* Mg₂SnSiAs₄ [#82]: DD-r2SCANH with spin-orbit coupling excess of the least direct gap over the band gap by DD-r2SCANH 0.00 eV